Calculated properties

PBE0-D3(BJ)/SMD//B3LYP-D4 gives the conversion of H2O and Si(OH)2(OSiH3)(CH2CH2CF3) to SiH3(OH) and Si(OH)3(CH2CH2CF3) in an aqueous medium (1 molar in pure water, molecules treated as undissociated, explicit solvent omitted) (remark: checked against only a few measurements) a Gibbs free energy of reaction at 25 °C of 8.1 kJ/mol.